Simulation summary

| formula | symmetry | theory | result |
|---|---|---|---|
| MoY2O5 | P4_2/m, #84 | r²SCAN | ΔHf -3.20 eV per atom |
| Be2SiON2 | Cmc2_1, #36 | r²SCAN | ρ 3.17 g/cm³; E_compound − E_competing phases 28 meV per atom; cohesive energy 6.01 eV per atom |
| ZnHfP | C2/c, #15 | r2SCAN+rVV10 | computed electronic band gap 0.00 eV |
| CdTiN2 | Pna21 | r²SCAN | ρ 5.62 g/cm³; E_compound − E_competing phases 126 meV per atom; cohesive energy 4.71 eV per atom |